{"formula": "amorphous Al2O3 with 7.2 OH per 100 Å² of surface", "case": "reaction SiH3Me → SiH2Me* + H* (SiH3Me = methylsilane), 1.11 nm² cell", "xc": "HSE06-D3(BJ)//r2SCAN+rVV10", "remark": "r2SCAN+rVV10 missed its lab check on barriers; includes a surface proton's move; one patch of a glass that a learned potential made; the slab has a lower form", "activation barrier (from the adsorbed state) [eV]": 1.04}
{"formula": "bare m-HfO2(-111) surface", "case": "ligand transfer O* + SO2Cl2 → O-SO2Cl* + Cl*, which hands Cl to a top Hf atom (originally bonded to 6 O), 1.31 nm² cell", "xc": "RPBE//r2SCAN+rVV10", "remark": "not checked against measurements; the barrier may be largely the molecule's release from another site; the ligand ends on another atom; this method's largest rise lies between other states", "activation barrier (from the adsorbed state) [eV]": 0.50, "transition-state energy (relative to the separated reactants) [eV]": 0.76, "reverse barrier [eV]": 1.56, "overall barrier (largest rise from any state to a later one) [eV]": 0.94}
{"formula": "Si(110) surface with each topmost Si atom bonded to one H atom", "case": "etch step (*Si)SiF3 + H2O(g) → *SiH + SiF3(OH)(g) (H2O breaking the last Si-Si back bond; once the site has reacted with 2 HF), 1.25 nm² cell", "xc": "rev-vdW-DF2//r2SCAN+rVV10", "remark": "r2SCAN+rVV10 missed its lab check on barriers", "activation barrier (from the adsorbed state) [eV]": 1.08, "transition-state energy (relative to the separated reactants) [eV]": 0.92}
{"formula": "α-cristobalite SiO2(101) slab terminated by 4.9 single Si–OH groups per nm² of surface", "case": "etch step (*O)2TiF2 + HCl(g) → (*O)TiClF2 + *OH (HCl breaking the Ti-O back bond; once the site has reacted with 1 HF; Ti in place of the reacting Si atom; the site also has a dative bond to *OH), 1.63 nm² cell", "xc": "RPBE//r2SCAN+rVV10", "remark": "r2SCAN+rVV10 missed its lab check on barriers", "activation barrier (from the adsorbed state) [eV]": 0.87, "transition-state energy (relative to the separated reactants) [eV]": 0.77, "reverse barrier (from an intermediate) [eV]": 0.29}
{"formula": "TiN(100) (clean surface)", "case": "reaction MoF6 → MoF6* (between the inhibitors) at a full inhibitor layer of ethanol (bound by EtOH → C2H5O* + ½ H2; 6.7 per nm²), 1.78 nm² cell", "xc": "optB88-vdW//r2SCAN+rVV10", "remark": "not checked against measurements; its electronic state is in doubt; the adsorbed precursor is ionized, so this holds only at about one per cell; the top may be a constrained point on the way into the layer", "activation barrier (from the adsorbed state) [eV]": 1.16}
{"formula": "otherwise H-covered Si(001)-2×1", "case": "reaction SiH3* + H* → SiH2* + H2(g) (elimination from an adsorbed fragment; the group's H leaves with the other site's H) at the two atoms of one dimer (Ge-SiH3 and Ge-H), 2.36 nm² cell", "xc": "r2SCAN+rVV10", "remark": "not checked against measurements; a spin crossing wasn't calculated", "activation barrier [eV]": 2.43, "overall barrier (largest rise from any state to a later one, desorption included) [eV]": 2.43}
{"formula": "β-Si3N4(10-10) with surface group densities of 4.5 nm⁻² for NH2 and 4.5 nm⁻² for NH", "case": "etch step (*N)3Si(NH2) + H2O(g) → (*N)3Si(OH) + NH3(g) (H2O replacing NH2), 1.32 nm² cell", "xc": "HSE06-D3(BJ)//r2SCAN+rVV10 with a ωB97M-V cluster correction", "remark": "r2SCAN+rVV10 missed its lab check on barriers", "activation barrier (from the adsorbed state) [eV]": 1.32, "transition-state energy (relative to the separated reactants) [eV]": 0.76, "reverse barrier (from the adsorbed products) [eV]": 1.79}
{"formula": "otherwise clean GaN(10-10)", "case": "reaction Ga(CH3)2* → GaCH3* + CH3* (decomposition of an adsorbed fragment; the group's CH3 moves to a surface Ga atom that is three or more bonds from its site, and its Ga atom bonds to a surface N atom that is two bonds from its site) at two bonded surface atoms (Ga-H and N-Ga(CH3)2), 1.32 nm² cell", "xc": "HSE06-D3(BJ)//r2SCAN+rVV10", "remark": "r2SCAN+rVV10 missed its lab check on barriers", "activation barrier [eV]": 0.19, "reverse barrier [eV]": 0.36}
{"formula": "amorphous Ta2O5 with 4.7 OH per 100 Å² of surface", "case": "reaction O-H* + MoO2(acac)2 → O-MoO(OH)(acac)2* (MoO2(acac)2 = bis(acetylacetonato)dioxomolybdenum), 1.27 nm² cell", "xc": "r2SCAN+rVV10", "remark": "this method missed its lab check on barriers; one patch of a glass that a learned potential made; the slab has a lower form", "activation barrier (from the adsorbed state) [eV]": 1.02, "transition-state energy (relative to the separated reactants) [eV]": -0.92}
{"formula": "Cl-covered Ge(111)", "case": "reaction SiH4(g) + Cl* → SiH3* + HCl(g) (exchange with a surface group; the two bonds swap partners) at a surface Ge atom, 1.25 nm² cell", "xc": "r2SCAN+rVV10", "remark": "not checked against measurements", "activation barrier (from the adsorbed state) [eV]": 2.41, "transition-state energy (relative to the separated reactants) [eV]": 2.28, "reverse barrier (from the adsorbed products) [eV]": 2.31, "overall barrier (largest rise from any state to a later one, desorption included) [eV]": 2.41}
{"formula": "Cu(100) clean surface", "case": "reaction MoO2Cl2 → MoO2Cl* + Cl* (dissociative adsorption), 1.01 nm² cell", "xc": "rev-vdW-DF2//r2SCAN+rVV10", "remark": "r2SCAN+rVV10 missed its lab check on barriers", "activation barrier (from the adsorbed state) [eV]": 0.10, "transition-state energy (relative to the separated reactants) [eV]": -1.30, "reverse barrier [eV]": 0.15}
{"formula": "bare m-WO3(001) surface", "case": "etch step COF2(g) → COF (on 1 O) + F (on 1 W) (COF2 breaking its C-F bond), 1.08 nm² cell", "xc": "rev-vdW-DF2//r2SCAN+rVV10", "remark": "not checked against measurements; a higher saddle may lie on the way", "activation barrier (from the adsorbed state) [eV]": 1.18, "transition-state energy (relative to the separated reactants) [eV]": 0.60, "reverse barrier [eV]": 0.45, "overall barrier (largest rise from any state to a later one) [eV]": 1.18}